[DFT (r2SCAN)] B2GaO3S3Sr in P1 (remark: doubtful: the cell and its end members may not have kept one structure): formation energy referenced to the R-3 phases of SrGaB2O6 and SrGaB2S6 = -44.95 meV atom⁻¹
[DFT (PBEsol)] B2GaOS5Sr in P1 (remark: doubtful: the cell and its end members may not have kept one structure): formation energy referenced to the R-3 phases of SrGaB2O6 and SrGaB2S6 = -42.44 meV atom⁻¹